Simulation summary

## (0001)-oriented TaSi$_{2}$–O–TaSi$_{2}$ sandwich with C40-structure leads and 3.4 interlayer atoms per nm², bottom-to-top order, close-packed directions parallel
r2SCAN results
remark: an idealized interface
Bader charge per area on the O (positive = electron loss): -5.6 e/nm²

## Pt2Al3 (P-3m1), stoichiometric crystal
r2SCAN + transition-state theory with r2SCAN vibrations results
remark: this method missed its lab check on diffusion in compounds; a lower path may exist
E$_{a}$(Pt, ∥ c, 300 °C) for net transport, non-tracer: 4.72 eV
base-10 logarithm of the net-transport diffusion coefficient of platinum along [001], as distinct from its tracer value, in cm²/s at 100 °C: -63.2
base-10 logarithm of the net-transport diffusion coefficient of platinum along [001], as distinct from its tracer value, in cm²/s at 300 °C: -41.0
base-10 logarithm of the net-transport diffusion coefficient of platinum along [001], as distinct from its tracer value, in cm²/s at 400 °C: -34.8
c-axis diffusion prefactor D$_{0}$ for net mass transport of Pt (non-tracer): 3 cm²/s
activation volume for net-transport (non-tracer) diffusion of Pt along the c axis: 0.92 atomic volumes

## body-centered cubic V
r2SCAN results
remark: not checked against measurements
G/A (ballistic) across (001): 2.19 ×10¹⁵ S/m²
G/A (ballistic) across (110): 2.10 ×10¹⁵ S/m²
G/A (ballistic) across (111): 2.10 ×10¹⁵ S/m²
orientation-averaged ballistic conductance per unit area: 2.13 ×10¹⁵ S/m²

## gas-phase dissociative ionization e⁻ + OiPr → MeCHO + CH3⁺ + 2 e⁻, parent molecule: isopropoxyl radical
PBE0-D3(BJ)//ωB97X-D3(BJ) results
remark: not checked against measurements
thermodynamic threshold energy at 0 K: 10.40 eV